Simulation summary

According to HSE06 + transition-state theory with r2SCAN prefactors, O vacancy in amorphous In–Zn–O with a cation ratio In:Zn of 1:1 (N = 162 atoms, sample 1) (remark: a learned potential made the glass; not checked against measurements; corrected for the glass's own relaxation) has a log₁₀ D_eff (cm² s⁻¹) at 100 °C, accounting for trapping in charge state 0, with the Fermi level at the conduction-band minimum of -16.3, a log₁₀ D_eff (cm² s⁻¹) at 200 °C, accounting for trapping in charge state 0, with the Fermi level at the conduction-band minimum of -13.2, a log₁₀ D_eff (cm² s⁻¹) at 300 °C, accounting for trapping in charge state 0, with the Fermi level at the conduction-band minimum of -11.2 and a log₁₀ D_eff (cm² s⁻¹) at 400 °C, accounting for trapping in charge state 0, with the Fermi level at the conduction-band minimum of -9.8.

At the DD-PBE0 + transition-state theory with r2SCAN prefactors level, amorphous indium gallium zinc oxide (In:Ga:Zn = 2:3:1 in atomic ratio) with interstitial hydrogen (N = 174 atoms, sample 2) (remark: a learned potential made the glass; the activation energy is too high, to judge by measurements) shows a log10 diffusion coefficient (cm²/s) of the defect with charge +1 at T = 100 °C of -21.3, a log10 diffusion coefficient (cm²/s) of the defect with charge +1 at T = 200 °C of -17.1, a log10 diffusion coefficient (cm²/s) of the defect with charge +1 at T = 300 °C of -14.4 and a log10 diffusion coefficient (cm²/s) of the defect with charge +1 at T = 400 °C of -12.5.

According to HSE06 (relaxed in HSE06) + transition-state theory with r2SCAN prefactors, an O vacancy in amorphous In-Zn oxide (In:Zn = 2:1) (168-atom sample no. 1) (remark: a learned potential made the glass; not checked against measurements) has a log10 diffusion coefficient (cm²/s) of the defect with charge +2 at T = 100 °C of -11.9, a log10 diffusion coefficient (cm²/s) of the defect with charge +2 at T = 200 °C of -9.4, a log10 diffusion coefficient (cm²/s) of the defect with charge +2 at T = 300 °C of -7.8 and a log10 diffusion coefficient (cm²/s) of the defect with charge +2 at T = 400 °C of -6.8.

According to HISS + transition-state theory with r2SCAN prefactors, H_i in a melt-quenched a-InGaZnO4 model, dT/dt = -270 K/ps during the quench (N = 168 atoms, sample 3) (remark: a learned potential made the glass; the activation energy is too high, to judge by measurements) has a log10 diffusion coefficient (cm²/s) of the defect with charge +1 at T = 100 °C of -23.6, a log10 diffusion coefficient (cm²/s) of the defect with charge +1 at T = 200 °C of -18.9, a log10 diffusion coefficient (cm²/s) of the defect with charge +1 at T = 300 °C of -15.8 and a log10 diffusion coefficient (cm²/s) of the defect with charge +1 at T = 400 °C of -13.6.